[MS2] ordered Al₀.₂₅In₀.₇₅P (P4̄3m, no. 215) (remark: doubtful: it includes the strain energy of another functional's geometry): mixing energy relative to AlP and InP in the F4̄3m structure = 10.01 meV per atom